single Al adatom at a B-type step on Al(111) with 50% Co in the edge row, at every other site
functional: r²SCAN+rVV10
remark: this method missed its lab check on barriers; the adatom is metastable, as it's lower once it enters or rearranges the surface; the adatom is partly embedded, or the surface buckles under it; the slab's magnetism may be an artefact; the clean slab's structure differs between functionals; the added element's arrangement is assumed
hopping barrier along the step's foot: 0.912 eV

a single Ni adatom at a B step (with a triangular microfacet) of Zn(0001)
functional: RPBE
remark: the same calculation in r2SCAN+rVV10 missed its lab check on barriers; the adatom is metastable, as it's lower once it enters or rearranges the surface
hopping barrier along the step's foot: 0.249 eV

single zirconium adatom at a close-packed step of Pt(100)
functional: r²SCAN+rVV10
remark: this method missed its lab check on barriers; the adatom is metastable, as it's lower once it enters or rearranges the surface
hopping barrier along the step's foot: 0.829 eV

single antimony adatom at a close-packed step of Nb(110)
functional: r²SCAN+rVV10
remark: this method missed its lab check on barriers; the slab's magnetism may be an artefact
hopping barrier along the step's foot: 0.604 eV

a single Ta adatom at an A step (with a square microfacet) of Zr(0001)
functional: PBEsol
remark: the same calculation in r2SCAN+rVV10 missed its lab check on barriers; the adatom is metastable, as it's lower once it enters or rearranges the surface; it may sink or react before it hops
hopping barrier along the step's foot: 0.496 eV

single Sb adatom at a square-microfacet (A-type) step on the Hf(0001) surface
functional: RPBE
remark: the same calculation in r2SCAN+rVV10 missed its lab check on barriers; the slab's magnetism may be an artefact
hopping barrier along the step's foot: 0.309 eV
barrier for descending the step by a hop, from its upper edge: 0.741 eV
barrier for descending the step by exchange, from its upper edge: 0.442 eV